compound  space group  functional  result
NaBeN  P63/mmc  r2SCAN+rVV10  E_f -0.71 eV atom⁻¹
zinc platinum oxide Zn2PtO4  Imma, No. 74  GGA-PBE  ρ_calc 7.96 g/cm3; decomposition energy (negative if stable) -6 meV per atom; cohesive energy 3.92 eV atom⁻¹
N2S3O2  P21, No. 4  r2SCAN+D4  magnetic moment per atom 0.00 Bohr magnetons per atom
Ca3Be3AsP3  P63mc  r²SCAN  E_f -0.89 eV atom⁻¹